DFT results

crystal; space group; case; theory; remark; result
Y6Pt5Au; No. 65; recoil-free γ-ray resonance absorption by gold-197; r2SCAN; -; gold quadrupole splitting Δ -0.15 mm/s
delafossite LaCuO2; R-3m; Zr on La's site, in the growth that favours it most; r2SCAN with HSE06 band edges; -; defect formation energy at the valence band maximum (q = +1) -0.17 eV
CdIrCl6; C2; 193Ir Mössbauer spectrum; r2SCAN+rVV10; -; "iridium quadrupole splitting Δ 1.76 mm/s; Vzz at the Ir nucleus 11.4 ×10²¹ V/m²; EFG asymmetry parameter η at the Ir site 0.02"
delafossite AgScO2; R-3m; Mg on Sc's site, in equilibrium with the phases into which the crystal would decompose; r2SCAN with HSE06 band edges; -; defect formation enthalpy with the Fermi energy at midgap -0.16 eV
barium metatantalate; No. 162; Fe-for-Ta substitution, optimal growth conditions for forming the defect; r2SCAN with HSE06 band edges; -; defect formation energy at the valence band maximum (q = +1) 0.68 eV
ZnInGaSe4; No. 82; -; r2SCAN+rVV10 and r2SCAN; -; polaron-renormalised hole mass 0.71 m_0
neodymium hydroxychloride; No. 11; -; r2SCAN; -; polaron-renormalised hole mass 4.6 m_0
RhAuGe2; No. 166; -; r2SCAN; -; "Vzz at the Rh nucleus -0.12 ×10²¹ V/m²; Vzz at the Au nucleus -30.3 ×10²¹ V/m²; EFG asymmetry parameter η at the Au site 0.00; Au quadrupolar coupling constant CQ (absolute value) 400 MHz; highest-frequency Au NQR line 200 MHz"
CuAu-type In0.5Ga0.5As; -; As-on-In antisite; HSE06; further charges may be stable; "charge-state transition level (2+/+) referenced to the VBM 0.38 eV; charge-state transition level (2+/+) under the CBM 0.33 eV; charge-state transition level (+/0) referenced to the VBM 0.70 eV; charge-state transition level (+/0) under the CBM 0.01 eV"
Ba2PtIrO6; No. 12; -; r2SCAN; -; "occupation n_2p per O atom 5.0; occupied O 2p band centre relative to the VBM -3.70 eV"
RbTlOsCl6; C2; -; r2SCAN+rVV10; -; E(VB) − E(VB−1) in the spin channel of the valence-band maximum 0.37 eV
rutile molybdenum dioxide; No. 136; -; r2SCAN; -; "Curie temperature 486 K; mean-field estimate of the ordering temperature 756 K; Weiss temperature 756 K"
Sr2Rh3AuBi4; P-4m2; -; r2SCAN+rVV10; -; "Vzz at the Au nucleus 3.75 ×10²¹ V/m²; EFG asymmetry parameter η at the Au site 0.00"
Zn2WO4; No. 15; Li-for-Zn substitution, optimal growth conditions for forming the defect; r2SCAN with HSE06 band edges; -; defect formation energy at the valence band maximum (q = +1) -0.10 eV
AgPuBr6; No. 12; -; r2SCAN+rVV10 shifted to the HSE06 gap; -; direct optical absorption coefficient α at λ = 589 nm 13 per μm
Zr6MnSi2; P-62m; -; r2SCAN + spin-orbit coupling; -; "MAE per unit volume -0.015 MJ/m³; anisotropy energy E_ani -0.017 meV per magnetic atom"
ε-indium monoselenide; No. 187; holes; r2SCAN + spin-orbit coupling; The undoped crystal's own electrons and holes change the coefficient by 10 μV/K or more up to 10¹⁸ per cm³ at 900 K, and the second set's often at heavier doping and lower temperature too. Those values hang on the gap, and on giving electrons and holes the same relaxation time. r2SCAN usually makes a gap too narrow. HSE06 gives these bands a gap of 1.13 eV; Seebeck coefficient at 900 K and a carrier concentration of 1e+21 cm⁻³ 56 μV/K
NiTiAsO6; No. 163; -; r2SCAN+U shifted to the HSE06 gap; -; direct optical absorption coefficient α at λ = 589 nm 27 per μm
V2Ni6Ru; No. 12; -; r2SCAN + spin-orbit coupling; -; "orbital moment per V atom for M ∥ [−0.07 0 1] -0.006 Bohr magnetons; orbital moment per Ru atom for M ∥ [−0.07 0 1] 0.020 Bohr magnetons; Ru orbital moment for magnetization along the b axis 0.016 Bohr magnetons"
potassium pentaselenide; No. 12; -; r2SCAN+rVV10 shifted to the HSE06 gap; -; direct optical absorption coefficient α at λ = 589 nm 18 per μm
Ca2Pt3AuGe4; No. 115; -; r2SCAN; -; "Au quadrupolar coupling constant CQ (absolute value) 89.5 MHz; highest-frequency Au NQR line 44.8 MHz"
Ba8Rh3Au2; No. 12; -; r2SCAN; -; "Vzz at the Au nucleus 5.03 ×10²¹ V/m²; EFG asymmetry parameter η at the Au site 0.43; Au quadrupolar coupling constant CQ (absolute value) 66.6 MHz; highest-frequency Au NQR line 34.3 MHz"
Y3Au2In4; No. 12; -; r2SCAN; -; "Vzz at the Au nucleus 29.8 ×10²¹ V/m²; EFG asymmetry parameter η at the Au site 0.29; Au quadrupolar coupling constant CQ (absolute value) 394 MHz; highest-frequency Au NQR line 200 MHz"
Zr4AuSnC2; P-6m2; -; r2SCAN; -; "Vzz at the Au nucleus -30.8 ×10²¹ V/m²; EFG asymmetry parameter η at the Au site 0.00; Au quadrupolar coupling constant CQ (absolute value) 407 MHz; highest-frequency Au NQR line 203 MHz"